Simulation summary

[rigid-ion Morse (force field)] SnSiO4 (Ima2): frequency of the lowest Γ-point optical mode (negative values denote imaginary frequencies) = -89.72 cm^-1
[SevenNet-l3i5 (machine-learned potential)] Sn5S3Te2 (R-3m): frequency of the lowest Γ-point optical mode (negative values denote imaginary frequencies) = -79.56 cm^-1
[DFT (PBE)] LiAgCl2 (Pmn21): frequency of the lowest Γ-point optical mode (negative values denote imaginary frequencies) = 24.19 cm^-1, average high-frequency dielectric constant = 3.068, n_avg (long-wavelength limit, mean over directions) = 1.752
[DFT (PBEsol)] silver antimony sulfide (R3m): frequency of the lowest Γ-point optical mode (negative values denote imaginary frequencies) = 42.65 cm^-1
[PET-OMat-S (machine-learned potential)] TiTaCSi (R3m): frequency of the lowest Γ-point optical mode (negative values denote imaginary frequencies) = 152.1 cm^-1
[EAM (force field)] CoNi2Cu (Cmmm): frequency of the lowest Γ-point optical mode (negative values denote imaginary frequencies) = 126.7 cm^-1
[PET-OMat-S+D3(BJ) (machine-learned potential)] Li2ZrSO6 (R3): frequency of the lowest Γ-point optical mode (negative values denote imaginary frequencies) = 164.5 cm^-1
[DFT (PBE)] SnGeO4 (Cmmm), +3% strain applied along the [001] axis: frequency of the lowest Γ-point optical mode (negative values denote imaginary frequencies) = 67.53 cm^-1
[MACE-MPA-0 (machine-learned potential)] LaAs3O8 (Cm): frequency of the lowest Γ-point optical mode (negative values denote imaginary frequencies) = -162.9 cm^-1
[PBE+D3(BJ)] ZnHgSeTe (R3m): frequency of the lowest Γ-point optical mode (negative values denote imaginary frequencies) = 20.55 cm^-1
[PET-OMat-S (machine-learned potential)] PdNiGeSi (P4mm): frequency of the lowest Γ-point optical mode (negative values denote imaginary frequencies) = 128.5 cm^-1
[GFN1-xTB (tight binding)] B3N2As (Cm): frequency of the lowest Γ-point optical mode (negative values denote imaginary frequencies) = 248.5 cm^-1